{"formula": "Na2Li2SrP2", "sg": "R-3m", "xc": "hybrid DFT (HSE06)", "calculated lowest direct bandgap [eV]": 1.968}
{"formula": "AlBPSb", "sg": "P3m1", "case": "+1% biaxial strain in the (0001) plane", "xc": "SCAN0", "calculated lowest direct bandgap [eV]": 2.487}